First-principles data

According to RPBE, pyrochlore Mn$_2$Sc$_2$O$_7$(1 1 0) has an adsorption energy of OH by RPBE of -0.23 eV, an adsorption energy of OOH by RPBE of 2.84 eV and an adsorption energy of OH less that of OOH by RPBE of -3.072 eV.
At the PBE0 level, Ba$_{17}$Ca$_9$LaO$_{27}$ (P3m1) shows a volume of 18.4 Å³ per atom.